Simulation summary

With r2SCAN, we obtain for Cr3Si-type Mo3Pt a bulk modulus B of 285 GPa.
Calculations on Ta5V3 [P4/mmm] with PET-OMat-S (machine-learned potential) yield a bulk modulus B of 176 GPa.
Calculations on Ga2SnTe [I-42d] with LDA yield a bulk modulus B of 48 GPa.
Calculations on CuY4Zn [P4/mmm] with HSE06 yield a bulk modulus B of 53 GPa.